{"compound": "CoAu2Ni2 intermetallic", "space_group": "I4mm, No. 107", "method": "HSE", "remark": "doubtful: it includes the strain energy of another functional's geometry", "energy of formation [eV/atom]": 0.0}
{"compound": "RuNi intermetallic", "space_group": "P4/nmm, No. 129", "method": "r²SCAN", "energy of formation [eV/atom]": 0.1}
{"compound": "YGe2 (yttrium germanide)", "space_group": "C2/m, No. 12", "method": "vdW-DF-C09", "density of states within about 0.4 eV of the Fermi level [states/eV per atom]": 0.442}
{"compound": "HfZr2AlN (hafnium zirconium aluminum nitride)", "space_group": "Cmcm, No. 63", "method": "GGA-PBEsol", "calculated band gap [eV]": 0.0}
{"compound": "quaternary Heusler MnFeCoGa", "system": "(1+1) SL", "method": "LAK", "density of states within about 0.4 eV of the Fermi level [states/eV per atom]": 0.930, "spin polarisation near the Fermi level [%]": -64.19, "largest spin moment on one atom [μB]": 3.504}
{"compound": "LaYAl2O6 (lanthanum yttrium aluminum oxide)", "space_group": "P4/mmm, No. 123", "system": "(1+1) SL", "method": "DSH", "reflectance at 589 nm [%]": 10.44, "refractive index at 589 nm": 1.955, "extinction coefficient at 589 nm": 0.000}
{"compound": "LiNbRuPb intermetallic", "space_group": "F-43m, No. 216", "method": "HSE", "calculated band gap [eV]": 1.1}
{"compound": "Mg2Zn2Cd2S4TeSe", "space_group": "Cm, No. 8", "system": "(1+1) SL", "method": "GGA-PBEsol", "hole mass (harmonic mean over directions) [m_e]": 0.292}
{"compound": "Cu2InAlS2Se2", "space_group": "P1, No. 1", "method": "GGA-PBEsol", "energy of formation [eV/atom]": -0.6}
{"compound": "ScTaIr2Sb2 (scandium tantalum iridium antimonide)", "space_group": "Pmn2_1, No. 31", "method": "HLE17", "mean electron mass [m_e]": 0.64}
{"compound": "VPdIr2Pt2 intermetallic", "space_group": "C2/m, No. 12", "system": "(1+1) SL", "method": "MACE-MPA-0 (machine-learned potential)", "bulk modulus [GPa]": 267}
{"compound": "Co6AlGa intermetallic", "space_group": "P4/mmm, No. 123", "system": "(1+1) SL", "method": "MS-PBEl", "remark": "doubtful: it includes the strain energy of another functional's geometry", "energy of formation [eV/atom]": -0.2}